amorphous SiO2 with 4.1 OH per nm², reaction O-H* + O-Nb(NtBu)(NEt2)2* → (O)2Nb(NtBu)(NEt2)* + HNEt2 (later ligand exchange; following O-H* + Nb(NtBu)(NEt2)3 → O-Nb(NtBu)(NEt2)2* + HNEt2; the grafted Nb is bonded to one O of the surface), 1.45 nm² cell by HSE06-D3(BJ)//r2SCAN+rVV10 (remark: may be largely strain; one patch of a glass that a learned potential made) -> calculated gap of the thin slab with its surface states (after the step, with any gaseous product gone) 5.14 eV, highest occupied level of the slab (after the step, with any gaseous product gone, relative to vacuum) -6.58 eV, lowest unoccupied level of the slab (after the step, with any gaseous product gone, relative to vacuum) -1.44 eV